Simulation summary

Crystal & Symmetry & Method & Phonon-limited resistivity at 300 K [μΩ cm] \\
\hline
BaRh$_{3}$Ga$_{2}$ & #191 & r2SCAN meta-GGA & 12.9 \\
SmNiB$_{4}$ & #65 & r2SCAN meta-GGA & 28.8 \\
hexagonal Dy-Cu-Al compound DyCu₂Al₃ & P6/mmm, #191 & r2SCAN meta-GGA & 14.9 \\
Mg$_{2}$Rh$_{2}$B & #71 & r2SCAN meta-GGA & 6.7 \\
FeRu$_{3}$Si$_{4}$ & #166 & r2SCAN meta-GGA & 5.3 \\
tetragonal holmium nickel silicide HoNi₂Si₂ & I4/mmm, #139 & r2SCAN meta-GGA & 17.0 \\
V$_{2}$Be$_{3}$Si & #194 & r2SCAN meta-GGA & 14.8 \\
Tb$_{3}$Au$_{5}$Zn$_{6}$ & #71 & r2SCAN meta-GGA & 34.9 \\
Ti$_{4}$NbN$_{4}$ & #87 & r2SCAN meta-GGA & 38.8 \\
Ti$_{2}$VB$_{3}$ & #63 & r2SCAN meta-GGA & 17.6 \\
RhSn$_{3}$ & #64 & r2SCAN meta-GGA & 30.0 \\
DyCuIn & #189 & r2SCAN meta-GGA & 27.3 \\